Computed values

- elementary step HCOOH* ⟶ HCOO* + H* on a Ru(101̄5) surface precovered with 2,4-dimethylpentadienyl (C7H11) at 1.2 nm⁻², 1.69 nm² cell, dmpd: 2,4-dimethylpentadienyl: r2SCAN+rVV10//rev-vdW-DF2 (remark: not checked against measurements) reaction energy relative to isolated adsorbed species, without coadsorbate interactions -1.32 eV
- hydroxylated monoclinic HfO2(001), with 7.6 bridging OH per nm², surface Hf atom (bonded to 6 O, and to C of the adsorbate; 1.1 Å below the adsorbate-free surface's top heavy atom) beside intact adsorbed CO, coverage 0.95 per nm²: PBEsol ΔSCF on r2SCAN+rVV10 geometries (remark: its lab check passed, but had no case like this; its calibration, in a metal, may not carry over; less sure for a transition metal in a compound) Hf 4f7/2 binding energy (referenced to the vacuum level of the adsorbate-free surface, calibrated to one measured line) 21.05 eV
- excess Be atom in non-crystalline W₅₀Si₂₀N₃₀, seeded in the largest open-volume sites and relaxed, site-averaged: DFT (r2SCAN) (remark: not checked against measurements; a learned potential made the glass) formation energy in the Be-rich limit (bulk Be reference) -0.37 eV
- O_i near the a-HfO₂/a-In₂O₃ interface, charge-dependent bonding (+2: 2 In + 1 O, -2: 4 In), 1.4 Å within a-In₂O₃ from interface 1: HISS (remark: one site in one model; a metastable level in HSE06; not converged with the cell's size; the same calculation in HSE06 missed its lab check) (-1/-2) charge transition level above the a-In₂O₃ VBM 1.62 eV